DFT results

- K4BeP2 [R-3m], (10-17) surface: r2SCAN+rVV10 E_surf 0.37 J m⁻²
- (100)-oriented Ni1 P1 V1 surface [Pnma]: r²SCAN E_surf 2.16 J m⁻²
- SrAg4Ge2 [Cmmm], (151) surface: r²SCAN E_surf 0.82 J m⁻²
- (21-31)-oriented Al1 Ni1 Th1 surface [P-62m], non-spin-polarized: r²SCAN E_surf 1.56 J m⁻²
- LiLu4Ge4 [Pnma], (021) surface: r²SCAN E_surf 1.29 J m⁻²
- (01-12)-oriented In1 S3 Sc1 surface [R3c]: r2SCAN+rVV10 E_surf 0.67 J m⁻²
- (010)-oriented C2 O1 Th3 surface [Immm]: r2SCAN+rVV10 E_surf 1.24 J m⁻²
- (0001)-oriented Mg2 Ni3 Zn1 surface [P6₃/mmc], non-spin-polarized: r²SCAN E_surf 1.60 J m⁻²
- (103)-oriented Hg1 Mg1 P4 Sn2 surface [I-4]: r2SCAN+rVV10 (remark: may be polar) E_surf 0.85 J m⁻²
- (012)-oriented Ge1 Pd4 Sb1 surface [Pnma]: r²SCAN E_surf 1.04 J m⁻²
- AlB2-type ScB2 [P6/mmm], (10-12) surface: r²SCAN E_surf 3.07 J m⁻²
- (110)-oriented fluorite-type cobalt disilicide surface, non-spin-polarized: r²SCAN E_surf 1.96 J m⁻²